DFT results

| formula | symmetry | theory | result |
|---|---|---|---|
| orthorhombic EuSO<sub>4</sub> (europous sulfate) | #62 | r2SCAN | Eu 5d orbital occupancy per atom 0.7; europium 5d band centre (filled states only, valence band top at zero) -8.02 eV; Eu 4f orbital occupancy per atom 7.0; europium 4f band centre (filled states only, valence band top at zero) -0.05 eV; S 3p orbital occupancy per atom 1.2; sulfur 3p band centre (filled states only, valence band top at zero) -10.74 eV |
| Ca2CoAgN | P4/mmm | r2SCAN | interband ε<sub>2</sub> at 0.5 eV 35; interband ε<sub>2</sub> at 0.75 eV 16; interband ε<sub>2</sub> at 1 eV 13; interband ε<sub>2</sub> at 1.25 eV 16; interband ε<sub>2</sub> at 1.5 eV 13; interband ε<sub>2</sub> at 2 eV 12 |
| monoclinic LiRh(SO<sub>4</sub>)<sub>2</sub> | #12 | r2SCAN | average partial charge on lithium by Bader partitioning 0.93 e; average partial charge on rhodium by Bader partitioning 1.55 e; average partial charge on sulfur by Bader partitioning 4.06 e; average partial charge on oxygen by Bader partitioning -1.33 e |
| hexagonal Nb<sub>2</sub>Mn<sub>3</sub>Ni | #194 | r2SCAN | average partial charge on niobium by Bader partitioning 0.67 e; average partial charge on manganese by Bader partitioning -0.14 e; average partial charge on nickel by Bader partitioning -0.93 e |
| monoclinic Ba<sub>2</sub>Mg<sub>2</sub>MnF<sub>10</sub> | #12 | HSE06 | calculated VBM–CBM gap 5.77 eV |
| monoclinic K<sub>5</sub>SrNbP<sub>4</sub> | #9 | r2SCAN+rVV10 | E(VB) − E(VB−1) 0.00 eV |
| rhombohedral LaNiIr<sub>2</sub> | #166 | r2SCAN | average partial charge on lanthanum by Bader partitioning 1.51 e; average partial charge on nickel by Bader partitioning 0.01 e; average partial charge on iridium by Bader partitioning -0.76 e |
| orthorhombic HfRh<sub>6</sub>Al<sub>5</sub> | #65 | r2SCAN | stiffness coefficient c<sub>44</sub> 110 GPa; stiffness coefficient c<sub>55</sub> 108 GPa; stiffness coefficient c<sub>66</sub> 113 GPa |
| orthorhombic Zr<sub>3</sub>PdPt<sub>2</sub>ZnGa<sub>2</sub> | #38 | r2SCAN | size of the Zn NMR quadrupolar coupling C<sub>Q</sub> 5.89 MHz; Zn NQR frequency ν<sub>NQR</sub> (highest line) 1.58 MHz; gallium electric field gradient (V<sub>zz</sub>) 3.17 ×10²¹ V/m²; EFG asymmetry parameter η at the Ga site 0.71; size of the Ga NMR quadrupolar coupling C<sub>Q</sub> 13.1 MHz; Ga NQR frequency ν<sub>NQR</sub> (highest line) 7.07 MHz |
| monoclinic C<sub>10</sub>H<sub>11</sub>F<sub>3</sub>O<sub>2</sub>S | #4 | r2SCAN + spin-orbit coupling | valence-band spin splitting 0.00 meV; magnitude of the conduction-band spin splitting 0.00 meV |
| cubic CsGeBr3 | Pm-3m | r2SCAN+rVV10 | electron DOS mass m<sub>de</sub> 0.76 m0; conduction-band effective DOS at 300 K 1.7e+19 cm⁻³; CB1–CB2 separation 0.00 eV; valence-band hole effective mass 0.061 m0; density of states effective mass of holes 0.055 m0; effective density of states in the valence band at 300 K 3.2e+17 cm⁻³ |
| orthorhombic Tl<sub>2</sub>Cd<sub>2</sub>(SO<sub>4</sub>)<sub>3</sub> (dithallium dicadmium sulfate) | #19 | r2SCAN | average partial charge on thallium by Bader partitioning 0.87 e; average partial charge on cadmium by Bader partitioning 1.51 e; average partial charge on sulfur by Bader partitioning 4.08 e; average partial charge on oxygen by Bader partitioning -1.42 e |